{"formula": "AuLa2O2", "sg": "I4/mmm, tetragonal", "xc": "r2SCAN", "formation energy per atom [eV per atom]": -2.76}
{"formula": "AuBiIn4Se8", "sg": "R3m, rhombohedral", "xc": "r2SCAN+rVV10", "formation energy per atom [eV per atom]": -0.52}
{"formula": "Cl6CsNa2Sb", "sg": "R3, rhombohedral", "xc": "r2SCAN+rVV10", "formation energy per atom [eV per atom]": -1.75}
{"formula": "BrGdMn", "sg": "P-3m1, trigonal", "xc": "r2SCAN+rVV10", "formation energy per atom [eV per atom]": -0.97}
{"formula": "MgCu6Ga6", "sg": "Immm", "xc": "r2SCAN", "formation energy per atom [eV per atom]": -0.13}
{"formula": "Ag6YZn6", "sg": "Immm, orthorhombic", "xc": "r2SCAN", "formation energy per atom [eV per atom]": -0.17}
{"formula": "K2BiAlTe4", "sg": "I-42m", "xc": "r2SCAN+rVV10", "formation energy per atom [eV per atom]": -0.78}
{"formula": "RaEuCl4", "sg": "P4/mmm", "xc": "r2SCAN+rVV10", "formation energy per atom [eV per atom]": -2.86}